amorphous HfO2 with 6.7 OH/nm², reaction O-H* + SiMe3Cl → O-SiMe3* + HCl (SiMe3Cl = chlorotrimethylsilane), supercell area of 1.19 nm²
functional: r2SCAN+rVV10
remark: one patch of a glass that a learned potential made
Bader charge on the reacting O atom in the transition state: -1.34 e
Bader charge on the reacting H atom in the transition state: 0.59 e
Bader charge on the reacting Si atom in the transition state: 2.93 e
Bader charge on the reacting Cl atom in the transition state: -0.77 e